First-principles data

* K2SrMg2S4 [C2/m]: HSE06 hybrid DFT mean distance from the Mg site to its 4 nearest neighbours 2.464 Å